DFT results

Calculations on Zn on B's site in BN in F-43m (charge -1, no free-carrier scattering, 1e20 defects/cm³) with PBEsol (partly with r2SCAN force constants) + T-matrix and Boltzmann transport (remark: the same calculation in r2SCAN missed its lab check on dopants that give free carriers; the defect's scattering is probably a little low) yield a ⟨τ_ph-def⁻¹⟩ at 3 THz (IFC perturbation only) of 0.061 ns⁻¹, a ⟨τ_ph-def⁻¹⟩ at 4 THz (IFC perturbation only) of 0.20 ns⁻¹, a ⟨τ_ph-def⁻¹⟩ at 6 THz (IFC perturbation only) of 1.2 ns⁻¹, a ⟨τ_ph-def⁻¹⟩ at 8 THz (IFC perturbation only) of 5.7 ns⁻¹, a ⟨τ_ph-def⁻¹⟩ at 12 THz (IFC perturbation only) of 100 ns⁻¹ and a ⟨τ_ph-def⁻¹⟩ at 16 THz (IFC perturbation only) of 120 ns⁻¹. With HSE06 (partly with r2SCAN force constants) + T-matrix and Boltzmann transport, we obtain for Ge on Ga's site in wurtzite GaN in P63mc (charge +1, no free-carrier scattering, 1e20 defects/cm³) (remark: the same calculation in r2SCAN missed its lab check on dopants that give free carriers; the defect's scattering is probably a little low) a ⟨τ_ph-def⁻¹⟩ at 1 THz (IFC perturbation only) of 0.0030 ns⁻¹, a ⟨τ_ph-def⁻¹⟩ at 1.5 THz (IFC perturbation only) of 0.016 ns⁻¹, a ⟨τ_ph-def⁻¹⟩ at 2 THz (IFC perturbation only) of 0.056 ns⁻¹, a ⟨τ_ph-def⁻¹⟩ at 3 THz (IFC perturbation only) of 0.35 ns⁻¹, a ⟨τ_ph-def⁻¹⟩ at 4 THz (IFC perturbation only) of 1.7 ns⁻¹ and a ⟨τ_ph-def⁻¹⟩ at 6 THz (IFC perturbation only) of 11 ns⁻¹. Calculations on Fe at an interstitial site in c-Si (charge q = 0, 2S = 2, n_def = 1×10²⁰ cm⁻³) with r2SCAN + T-matrix and Boltzmann transport (remark: this method missed its lab check; leaves out scattering by the defect's spin or reorientation) yield a ⟨τ_ph-def⁻¹⟩ at 1 THz (IFC perturbation only) of 0.00085 ns⁻¹, a ⟨τ_ph-def⁻¹⟩ at 1.5 THz (IFC perturbation only) of 0.0076 ns⁻¹, a ⟨τ_ph-def⁻¹⟩ at 2 THz (IFC perturbation only) of 0.044 ns⁻¹, a ⟨τ_ph-def⁻¹⟩ at 3 THz (IFC perturbation only) of 1.2 ns⁻¹, a ⟨τ_ph-def⁻¹⟩ at 4 THz (IFC perturbation only) of 16 ns⁻¹ and a ⟨τ_ph-def⁻¹⟩ at 6 THz (IFC perturbation only) of 34 ns⁻¹. Calculations on a Ni-for-Si substitution in 3C-SiC (+2 charge state, 1 × 10²⁰ defects per cm³, excluding phonon scattering by free carriers) with PBEsol (partly with r2SCAN force constants) + T-matrix and Boltzmann transport (remark: the same calculation in r2SCAN missed its lab check on dopants that give free carriers; the defect's scattering is probably a little low; from a small supercell, whose images affect the defect strongly) yield a ⟨τ_ph-def⁻¹⟩ at 2 THz (IFC perturbation only) of 0.22 ns⁻¹, a ⟨τ_ph-def⁻¹⟩ at 3 THz (IFC perturbation only) of 1.1 ns⁻¹, a ⟨τ_ph-def⁻¹⟩ at 4 THz (IFC perturbation only) of 3.6 ns⁻¹, a ⟨τ_ph-def⁻¹⟩ at 6 THz (IFC perturbation only) of 15 ns⁻¹, a ⟨τ_ph-def⁻¹⟩ at 8 THz (IFC perturbation only) of 88 ns⁻¹ and a ⟨τ_ph-def⁻¹⟩ at 12 THz (IFC perturbation only) of 77 ns⁻¹. With PBEsol (partly with r2SCAN force constants) + T-matrix and Boltzmann transport, we obtain for a Ti-for-B substitution in c-BP (q = +1, Ti relaxed off-site, no electron–phonon scattering, defect density 1e20 cm⁻³) (remark: the same calculation in r2SCAN missed its lab check on dopants that give free carriers; from a small supercell, whose images affect the defect strongly) a ⟨τ_ph-def⁻¹⟩ at 1.5 THz (IFC perturbation only) of 0.16 ns⁻¹, a ⟨τ_ph-def⁻¹⟩ at 2 THz (IFC perturbation only) of 0.52 ns⁻¹, a ⟨τ_ph-def⁻¹⟩ at 3 THz (IFC perturbation only) of 3.0 ns⁻¹, a ⟨τ_ph-def⁻¹⟩ at 4 THz (IFC perturbation only) of 12 ns⁻¹, a ⟨τ_ph-def⁻¹⟩ at 6 THz (IFC perturbation only) of 180 ns⁻¹ and a ⟨τ_ph-def⁻¹⟩ at 8 THz (IFC perturbation only) of 150 ns⁻¹. With r2SCAN + T-matrix and Boltzmann transport, we obtain for an Ag-for-Al substitution in wurtzite AlN (-2 charge state, 1 × 10²⁰ defects per cm³, excluding phonon scattering by free carriers) (remark: this method missed its lab check on dopants that give free carriers; the defect's scattering is probably a little low) a ⟨τ_ph-def⁻¹⟩ at 2 THz (IFC perturbation only) of 0.53 ns⁻¹, a ⟨τ_ph-def⁻¹⟩ at 3 THz (IFC perturbation only) of 3.7 ns⁻¹, a ⟨τ_ph-def⁻¹⟩ at 4 THz (IFC perturbation only) of 51 ns⁻¹, a ⟨τ_ph-def⁻¹⟩ at 6 THz (IFC perturbation only) of 100 ns⁻¹, a ⟨τ_ph-def⁻¹⟩ at 8 THz (IFC perturbation only) of 140 ns⁻¹ and a ⟨τ_ph-def⁻¹⟩ at 12 THz (IFC perturbation only) of 140 ns⁻¹. Calculations on B at an interstitial site in diamond (C) (uncharged, spin moment 1 μ_B per defect, 1e20 defects per cm³) with HSE06 (partly with r2SCAN force constants) + T-matrix and Boltzmann transport (remark: the same calculation in r2SCAN missed its lab check; leaves out scattering by the defect's spin or reorientation; from a small supercell, whose images affect the defect strongly) yield a ⟨τ_ph-def⁻¹⟩ at 4 THz (IFC perturbation only) of 0.64 ns⁻¹, a ⟨τ_ph-def⁻¹⟩ at 6 THz (IFC perturbation only) of 4.5 ns⁻¹, a ⟨τ_ph-def⁻¹⟩ at 8 THz (IFC perturbation only) of 30 ns⁻¹, a ⟨τ_ph-def⁻¹⟩ at 12 THz (IFC perturbation only) of 150 ns⁻¹, a ⟨τ_ph-def⁻¹⟩ at 16 THz (IFC perturbation only) of 160 ns⁻¹ and a ⟨τ_ph-def⁻¹⟩ at 24 THz (IFC perturbation only) of 130 ns⁻¹. Calculations on a Be-for-Si substitution in zinc-blende Ge0.5Si0.5 in No. 216 (ordered structure, -2 charge state, defect concentration 1×10²⁰ cm⁻³, electron-phonon scattering neglected) with PBEsol (partly with r2SCAN force constants) + T-matrix and Boltzmann transport (remark: the same calculation in r2SCAN missed its lab check on dopants that give free carriers; the change in the bonds probably reaches beyond the atoms calculated; the real, disordered material conducts heat much less well) yield a ⟨τ_ph-def⁻¹⟩ at 0.5 THz (IFC perturbation only) of 0.0052 ns⁻¹, a ⟨τ_ph-def⁻¹⟩ at 1 THz (IFC perturbation only) of 0.089 ns⁻¹, a ⟨τ_ph-def⁻¹⟩ at 1.5 THz (IFC perturbation only) of 0.56 ns⁻¹, a ⟨τ_ph-def⁻¹⟩ at 2 THz (IFC perturbation only) of 3.6 ns⁻¹, a ⟨τ_ph-def⁻¹⟩ at 3 THz (IFC perturbation only) of 25 ns⁻¹ and a ⟨τ_ph-def⁻¹⟩ at 4 THz (IFC perturbation only) of 20 ns⁻¹. Calculations on interstitial F in bixbyite In2O3 in Ia-3 (charge -1, no free-carrier scattering, 1e20 defects/cm³) with HSE06 (partly with r2SCAN force constants) + T-matrix and Boltzmann transport (remark: the same calculation in r2SCAN missed its lab check on dopants that give free carriers; the defect's scattering is probably a little low) yield a ⟨τ_ph-def⁻¹⟩ at 0.5 THz (IFC perturbation only) of 0.029 ns⁻¹, a ⟨τ_ph-def⁻¹⟩ at 1 THz (IFC perturbation only) of 0.37 ns⁻¹, a ⟨τ_ph-def⁻¹⟩ at 1.5 THz (IFC perturbation only) of 1.5 ns⁻¹, a ⟨τ_ph-def⁻¹⟩ at 2 THz (IFC perturbation only) of 4.1 ns⁻¹, a ⟨τ_ph-def⁻¹⟩ at 3 THz (IFC perturbation only) of 20 ns⁻¹ and a ⟨τ_ph-def⁻¹⟩ at 4 THz (IFC perturbation only) of 31 ns⁻¹. With PBEsol (partly with r2SCAN force constants) + T-matrix and Boltzmann transport, we obtain for an Au-for-Ga substitution in beta-Ga2O3 in No. 12 (octahedrally coordinated Ga site, q = +2, defect density 1e20 cm⁻³, without phonon-carrier scattering) (remark: the same calculation in r2SCAN missed its lab check on dopants that give free carriers; the defect's scattering is probably a little low) a ⟨τ_ph-def⁻¹⟩ at 1.5 THz (IFC perturbation only) of 1.6 ns⁻¹, a ⟨τ_ph-def⁻¹⟩ at 2 THz (IFC perturbation only) of 7.1 ns⁻¹, a ⟨τ_ph-def⁻¹⟩ at 3 THz (IFC perturbation only) of 29 ns⁻¹, a ⟨τ_ph-def⁻¹⟩ at 4 THz (IFC perturbation only) of 49 ns⁻¹ and a ⟨τ_ph-def⁻¹⟩ at 6 THz (IFC perturbation only) of 79 ns⁻¹. Calculations on Fe at an interstitial site in alpha-Al2O3 in No. 167 (+2 charge state, 1 × 10²⁰ defects per cm³, excluding phonon scattering by free carriers) with PBEsol (partly with r2SCAN force constants) + T-matrix and Boltzmann transport (remark: the same calculation in r2SCAN missed its lab check on dopants that give free carriers; the defect's scattering is probably a little low) yield a ⟨τ_ph-def⁻¹⟩ at 2 THz (IFC perturbation only) of 0.94 ns⁻¹, a ⟨τ_ph-def⁻¹⟩ at 3 THz (IFC perturbation only) of 4.7 ns⁻¹, a ⟨τ_ph-def⁻¹⟩ at 4 THz (IFC perturbation only) of 15 ns⁻¹, a ⟨τ_ph-def⁻¹⟩ at 6 THz (IFC perturbation only) of 110 ns⁻¹, a ⟨τ_ph-def⁻¹⟩ at 8 THz (IFC perturbation only) of 160 ns⁻¹ and a ⟨τ_ph-def⁻¹⟩ at 12 THz (IFC perturbation only) of 190 ns⁻¹. With r2SCAN + T-matrix and Boltzmann transport, we obtain for a Sn-for-Hf substitution in baddeleyite-type HfO2 (-2 charge state, 1 × 10²⁰ defects per cm³, excluding phonon scattering by free carriers) (remark: this method missed its lab check on dopants that give free carriers; the defect's scattering is probably a little low; the host's anharmonic force constants fit less well than usual) a ⟨τ_ph-def⁻¹⟩ at 1.5 THz (IFC perturbation only) of 6.6 ns⁻¹, a ⟨τ_ph-def⁻¹⟩ at 2 THz (IFC perturbation only) of 30 ns⁻¹, a ⟨τ_ph-def⁻¹⟩ at 3 THz (IFC perturbation only) of 83 ns⁻¹, a ⟨τ_ph-def⁻¹⟩ at 4 THz (IFC perturbation only) of 73 ns⁻¹, a ⟨τ_ph-def⁻¹⟩ at 6 THz (IFC perturbation only) of 95 ns⁻¹ and a ⟨τ_ph-def⁻¹⟩ at 8 THz (IFC perturbation only) of 130 ns⁻¹. With r2SCAN + T-matrix and Boltzmann transport, we obtain for C on Mg's site in MgO in Fm-3m (charge +2, C relaxed off the site, no free-carrier scattering, 1e20 defects/cm³) (remark: this method missed its lab check on dopants that give free carriers; the defect's scattering is probably a little low) a ⟨τ_ph-def⁻¹⟩ at 2 THz (IFC perturbation only) of 3.8 ns⁻¹, a ⟨τ_ph-def⁻¹⟩ at 3 THz (IFC perturbation only) of 17 ns⁻¹, a ⟨τ_ph-def⁻¹⟩ at 4 THz (IFC perturbation only) of 49 ns⁻¹, a ⟨τ_ph-def⁻¹⟩ at 6 THz (IFC perturbation only) of 220 ns⁻¹, a ⟨τ_ph-def⁻¹⟩ at 8 THz (IFC perturbation only) of 250 ns⁻¹ and a ⟨τ_ph-def⁻¹⟩ at 12 THz (IFC perturbation only) of 270 ns⁻¹. With PBEsol (partly with r2SCAN force constants) + T-matrix and Boltzmann transport, we obtain for F at an interstitial site in cubic BAs in No. 216 (-1 charge state, 1 × 10²⁰ defects per cm³, excluding phonon scattering by free carriers) (remark: the same calculation in r2SCAN missed its lab check on dopants that give free carriers) a ⟨τ_ph-def⁻¹⟩ at 1.5 THz (IFC perturbation only) of 0.15 ns⁻¹, a ⟨τ_ph-def⁻¹⟩ at 2 THz (IFC perturbation only) of 0.48 ns⁻¹, a ⟨τ_ph-def⁻¹⟩ at 3 THz (IFC perturbation only) of 2.6 ns⁻¹, a ⟨τ_ph-def⁻¹⟩ at 4 THz (IFC perturbation only) of 13 ns⁻¹, a ⟨τ_ph-def⁻¹⟩ at 6 THz (IFC perturbation only) of 16 ns⁻¹ and a ⟨τ_ph-def⁻¹⟩ at 8 THz (IFC perturbation only) of 19 ns⁻¹. With PBEsol (partly with r2SCAN force constants) + T-matrix and Boltzmann transport, we obtain for Zn at an interstitial site in beta-Si3N4 (+2 charge state, 1 × 10²⁰ defects per cm³, excluding phonon scattering by free carriers) (remark: the same calculation in r2SCAN missed its lab check on dopants that give free carriers; the defect's scattering is probably a little low; this method makes the pure crystal's conductivity far too high; rough, as an atom is too loosely held to be harmonic) a ⟨τ_ph-def⁻¹⟩ at 2 THz (IFC perturbation only) of 0.41 ns⁻¹, a ⟨τ_ph-def⁻¹⟩ at 3 THz (IFC perturbation only) of 3.5 ns⁻¹, a ⟨τ_ph-def⁻¹⟩ at 4 THz (IFC perturbation only) of 4.5 ns⁻¹, a ⟨τ_ph-def⁻¹⟩ at 6 THz (IFC perturbation only) of 36 ns⁻¹, a ⟨τ_ph-def⁻¹⟩ at 8 THz (IFC perturbation only) of 71 ns⁻¹ and a ⟨τ_ph-def⁻¹⟩ at 12 THz (IFC perturbation only) of 71 ns⁻¹. With HSE06 (partly with r2SCAN force constants) + T-matrix and Boltzmann transport, we obtain for a Sb-for-As substitution in ZB InAs (defect conc. 1E20/cm³, charge 0) (remark: the same calculation in r2SCAN missed its lab check) a ⟨τ_ph-def⁻¹⟩ at 0.5 THz (IFC perturbation only) of 0.0035 ns⁻¹, a ⟨τ_ph-def⁻¹⟩ at 1 THz (IFC perturbation only) of 0.14 ns⁻¹, a ⟨τ_ph-def⁻¹⟩ at 1.5 THz (IFC perturbation only) of 5.2 ns⁻¹ and a ⟨τ_ph-def⁻¹⟩ at 2 THz (IFC perturbation only) of 6.2 ns⁻¹. With HSE06 (partly with r2SCAN force constants) + T-matrix and Boltzmann transport, we obtain for Ge on Ga's site in zinc-blende GaAs in F-43m (charge +1, no free-carrier scattering, 1e20 defects/cm³) (remark: the same calculation in r2SCAN missed its lab check on dopants that give free carriers; the defect's scattering is probably a little low) a ⟨τ_ph-def⁻¹⟩ at 0.5 THz (IFC perturbation only) of 0.00093 ns⁻¹, a ⟨τ_ph-def⁻¹⟩ at 1 THz (IFC perturbation only) of 0.017 ns⁻¹, a ⟨τ_ph-def⁻¹⟩ at 1.5 THz (IFC perturbation only) of 0.15 ns⁻¹, a ⟨τ_ph-def⁻¹⟩ at 2 THz (IFC perturbation only) of 2.1 ns⁻¹, a ⟨τ_ph-def⁻¹⟩ at 3 THz (IFC perturbation only) of 6.6 ns⁻¹ and a ⟨τ_ph-def⁻¹⟩ at 4 THz (IFC perturbation only) of 0.69 ns⁻¹. With r2SCAN + T-matrix and Boltzmann transport, we obtain for Be on Ga's site in ZnInGaO4 in R3m (ordered model, charge -1, no free-carrier scattering, 1e20 defects/cm³) (remark: this method missed its lab check on dopants that give free carriers; the defect's scattering is probably a little low; the real, disordered material conducts heat much less well) a ⟨τ_ph-def⁻¹⟩ at 0.5 THz (IFC perturbation only) of 0.020 ns⁻¹, a ⟨τ_ph-def⁻¹⟩ at 1 THz (IFC perturbation only) of 0.26 ns⁻¹, a ⟨τ_ph-def⁻¹⟩ at 1.5 THz (IFC perturbation only) of 1.4 ns⁻¹, a ⟨τ_ph-def⁻¹⟩ at 2 THz (IFC perturbation only) of 6.0 ns⁻¹, a ⟨τ_ph-def⁻¹⟩ at 3 THz (IFC perturbation only) of 47 ns⁻¹ and a ⟨τ_ph-def⁻¹⟩ at 4 THz (IFC perturbation only) of 75 ns⁻¹. Calculations on La on Al's site in zinc-blende AlAs in F-43m (neutral, 1e20 defects/cm³) with HSE06 (partly with r2SCAN force constants) + T-matrix and Boltzmann transport (remark: the same calculation in r2SCAN missed its lab check; from a small supercell, whose images affect the defect strongly) yield a ⟨τ_ph-def⁻¹⟩ at 0.5 THz (IFC perturbation only) of 0.25 ns⁻¹, a ⟨τ_ph-def⁻¹⟩ at 1 THz (IFC perturbation only) of 9.0 ns⁻¹, a ⟨τ_ph-def⁻¹⟩ at 1.5 THz (IFC perturbation only) of 430 ns⁻¹, a ⟨τ_ph-def⁻¹⟩ at 2 THz (IFC perturbation only) of 68 ns⁻¹, a ⟨τ_ph-def⁻¹⟩ at 3 THz (IFC perturbation only) of 75 ns⁻¹ and a ⟨τ_ph-def⁻¹⟩ at 4 THz (IFC perturbation only) of 58 ns⁻¹.